At the DFT (r2SCAN) level, AuRhS2 (R-3m, rhombohedral) shows a ρ of 7.96 g/cm^3, a formation energy with respect to competing phases of -71 meV atom⁻¹ and a cohesive energy (E_coh) of 4.20 eV atom⁻¹.